Computed values

Formula; Symmetry; Functional; Result
Zr3Cu2Si4; C2/m; DFT (r2SCAN); "interband ε_2 at 3 eV 16; interband ε_2 at 5 eV 12"
Cu2TeCl2; P-1; r²SCAN+rVV10; ΔH_f -0.51 eV atom⁻¹
Y10PdAl3; P63/mmc; DFT (r2SCAN); "electric field gradient (EFG) V_zz at palladium nuclei 19.7 ×10²¹ V/m²; asymmetry parameter of the electric field gradient at Pd 0.00; size of the Pd NMR quadrupolar coupling C_Q 315 MHz; Pd NQR frequency ν_NQR (highest line) 94.4 MHz; electric field gradient (EFG) V_zz at aluminum nuclei -1.43 ×10²¹ V/m²; asymmetry parameter of the electric field gradient at Al 0.71"
YRuGe; Pnma; DFT (r2SCAN); "L* (CIELAB colour) 73; color coordinate a* 2; color parameter b* 0.00; colour coordinate C* (CIELAB) 2"
Ti3Pd4Sb4; I-42m; DFT (r2SCAN); "first-neighbor distance r(Ti–Pd) 2.59 Å; first-neighbor distance r(Pd–Sb) 2.63 Å"
MgV2O6; C2/m; DFT (r2SCAN); "average QTAIM charge of Mg 1.79 e; average QTAIM charge of V 2.31 e; average QTAIM charge of O -1.07 e"
Pu2Rh2In; P4/mbm; DFT (r2SCAN); density of states at the Fermi energy 1.26 per eV per atom
NbPd2Pt5; I4/mmm; DFT (r2SCAN); "average volume of niobium atoms by Bader partitioning 11.2 Å3; average volume of palladium atoms by Bader partitioning 14.7 Å3; average volume of platinum atoms by Bader partitioning 16.5 Å3"
Ba3Ni2Al2; Pbcm; DFT (r2SCAN); volume 27.4 Å³/atom
La3Ir2PtSn3; P-62m; DFT (r2SCAN); volume 23.3 Å³/atom
C9H12CuN2O7; P-1; r²SCAN+rVV10; ΔH_f -0.57 eV atom⁻¹
Ag2CdSiSe4; I-42m; r²SCAN+rVV10; K_0 58 GPa
Sr2NiPt3Ga4; P-4m2; DFT (r2SCAN); "per-atom electron population of the occupied Ga(4p) states 2.3; occupied Ga 4p band centre relative to E_F -3.21 eV"
RaAcCuTe3; Cmcm; r²SCAN+rVV10; "tellurium 5s band centre (filled states only, valence band top at zero) -10.33 eV; per-atom electron population of the occupied Te(5p) states 4.8; tellurium 5p band centre (filled states only, valence band top at zero) -2.02 eV"
Mg4In4Sn5; I4/m; DFT (r2SCAN); "interband ε_2 at 0.5 eV 220; interband ε_2 at 0.75 eV 132; interband ε_2 at 1 eV 79; interband ε_2 at 1.25 eV 55; interband ε_2 at 1.5 eV 38; interband ε_2 at 2 eV 21"
NaTl2AsO4; P2_1/m; DFT (r2SCAN); "average volume of sodium atoms by Bader partitioning 8.6 Å3; average volume of thallium atoms by Bader partitioning 28.9 Å3; average volume of arsenic atoms by Bader partitioning 7.7 Å3; average volume of oxygen atoms by Bader partitioning 16.2 Å3"
Ag6SbAsS6; R3; DFT (r2SCAN); K_0 32 GPa
CaPd5B2; Immm; DFT (r2SCAN); "L* (CIELAB colour) 81; color coordinate a* 1; color parameter b* 5; colour coordinate C* (CIELAB) 5"
Zr2PdGa; P4/mmm; DFT (r2SCAN); "average QTAIM charge of Zr 1.17 e; average QTAIM charge of Pd -1.40 e; average QTAIM charge of Ga -0.94 e"
YCoGa2; Pnma; DFT (r2SCAN); "average volume of yttrium atoms by Bader partitioning 15.5 Å3; average volume of cobalt atoms by Bader partitioning 16.1 Å3; average volume of gallium atoms by Bader partitioning 18.4 Å3"
Ti2AlC MAX phase; -; DFT (r2SCAN); ρλ figure of merit along the worst transport axis 53.4 ×10⁻¹⁶ Ω m²
Ba2Ca3InAl5; P-6m2; DFT (r2SCAN); "bare Drude plasma energy 2.52 eV; minimum unscreened ħω_p over polarizations 2.38 eV; lowest bulk plasmon energy 10.85 eV; percentage of solar radiation absorbed by an opaque slab 42 %; T_lum (film thickness 10 nm) 28 %; hyperbolic bandwidth 0.00 eV"
AgMnP2O7; P2_1/c; r²SCAN+U; "per-atom electron population of the occupied O(2p) states 5.0; oxygen 2p band centre (filled states only, valence band top at zero) -3.98 eV"
Sc2NiAl; Pmm2; DFT (r2SCAN); "average volume of scandium atoms by Bader partitioning 12.0 Å3; average volume of nickel atoms by Bader partitioning 23.4 Å3; average volume of aluminum atoms by Bader partitioning 23.4 Å3"